At the HSE06 (VASP, on a learned potential's structure, mesh ang: 14) level, a Σ5(310) GB in Cu shows a grain boundary energy of 0.807 J/m².
According to DFT-r2SCAN, a clean Σ9(221) boundary in molybdenum has a grain boundary energy of 2.27 J/m², a grain-boundary free volume of 0.272 angstrom and an area-specific resistance (ASR) of 0.863 fΩ m².